First-principles data

Q: What does HSE06 give for CaPtAl3 [#107] (remark: without LO-TO splitting)?
A: The top zone-centre optical mode is 344 cm^-1.